low-density a-InGaZnO$_{4}$ (ρ = 4.75 g/cm³), O atom (neighbours Ga at 1.85 Å (which has 5 O), Ga at 1.85 Å (4 O), Zn at 2.08 Å (4 O)), quenched sample no. 6, free of defects, convolved with a 1 eV broadening function, energies calibrated on the observed peak of ZnO by r²SCAN with a full core hole (remark: not checked against measurements; a learned potential made the glass) → oxygen K-edge photoabsorption cross section at peak 1 of 2 1.27 Mb, σ$_{peak}$ (O K-edge, 2nd of 2 peaks) 0.52 Mb
amorphous gallium zinc oxide with an atomic Ga:Zn ratio of 1:1, mean spectrum of 8 random O atoms, quenched sample no. 5, free of defects, convolved with a 1 eV broadening function, energies calibrated on the observed peak of ZnO by r²SCAN with a full core hole (remark: not checked against measurements; a learned potential made the glass) → O K-edge peak absorption cross section (single peak) 1.03 Mb
amorphous oxide with a metal composition of In:Ga:Zn = 10:1:1, O atom (neighbours Zn at 1.91 Å (which has 4 O), In at 2.13 Å (6 O), In at 2.21 Å (5 O), In at 2.50 Å (6 O)), quenched sample no. 7, free of defects, convolved with a 1 eV broadening function, energies calibrated on the observed peak of ZnO by LAK with a full core hole on r²SCAN geometries (remark: not checked against measurements; a learned potential made the glass) → oxygen K-edge photoabsorption cross section at peak 1 of 2 0.84 Mb, σ$_{peak}$ (O K-edge, 2nd of 2 peaks) 0.73 Mb
amorphous indium zinc oxide with an atomic In:Zn ratio of 2:1, O atom (neighbours In at 2.07 Å (which has 5 O), In at 2.13 Å (6 O), In at 2.17 Å (5 O), In at 2.25 Å (5 O)), quenched sample no. 6, free of defects, convolved with a 1 eV broadening function, energies calibrated on the observed peak of ZnO by r²SCAN with half a core hole (remark: not checked against measurements; a learned potential made the glass) → oxygen K-edge photoabsorption cross section at peak 1 of 4 1.01 Mb, σ$_{peak}$ (O K-edge, 2nd of 4 peaks) 0.94 Mb, O K-edge NEXAFS cross section at the 3rd of 4 maxima 0.75 Mb, O K-edge NEXAFS peak height (absolute cross section, 4th of 4 peaks) 0.49 Mb